{"compound": "HfSiO4", "space_group": "I41/amd", "system": "vacancy of O, in its lowest form at each charge", "method": "DD-r2SCAN", "remark": "not checked against measurements", "relaxation volume in charge state 0 [Å³]": -3.3, "slope of the defect formation energy versus biaxial strain in the (001) plane (tensile positive) for charge state 0 [meV/%]": 51, "minimum ∂E_form/∂ε over orientations, uniaxial tension along [100] with lateral relaxation, charge state 0 [meV/%]": 16, "highest slope of formation energy vs. tensile strain among defect orientations, uniaxial stress along [100], charge 0 [meV/%]": 32}
{"compound": "gas-phase reaction Te(NEt2)2 → TeH(NEt2) + EtN=CHMe", "method": "CCSD(T)//PBE0-D3(BJ)", "remark": "not checked against measurements", "ΔH(298 K) of reaction [kJ/mol]": 48.5}
{"compound": "CH₄ adsorbed on the Mo (110) facet", "method": "r2SCAN+rVV10//rev-vdW-DF2", "remark": "the same calculation in rev-vdW-DF2 missed its lab check", "adsorption energy (negative values indicate binding) [eV]": -0.16}
{"compound": "wurtzite Al₀.₇₅Sc₀.₂₅N:Hf with 12.5% cation-site substitution and 4.17% of cation sites vacant for charge compensation", "system": "zero pressure, single Al₂₈Sc₁₂Hf₆N₄₈ SQS realization, uniform (no nucleation or domain walls) switching through the layered hexagonal structure", "method": "r2SCAN+rVV10", "remark": "this method missed its lab check; real films switch at far lower fields", "theoretical intrinsic coercivity from the steepest slope of the polarization-reversal path, forward [MV/cm]": 9.1, "intrinsic coercive field from max. dE/dP along the path, backward switching [MV/cm]": 8.1}